crystal	space group	case	method	remark	ionization potential [eV]
ordered HgSe0.5Te0.5 (11-20)	R3m	6.7 Å thick	HSEsol	-	5.58
SnBiSbTe4	-	two-dimensional crystal	DFT (PBE)	-	5.05
ordered Sc0.25In0.5Al0.25N	-	(010)-oriented film, ~8 Å thick, indexed on the ordered crystal's axes, outermost N replaced by Sb	HSEsol	-	5.88
ordered In0.5Ga0.5Se	P-3m1	two-dimensional crystal, N = 2 layers	HSE06@PBE	doubtful	6.11